Computed values

Calculations on LiMnF3 (space group R-3) with WC (remark: not the ground state) yield a net moment of 1.00 μB/atom. With LDA, we obtain for CuGeO2 (space group P4/nmm) a volume of 12.1 Å³/atom.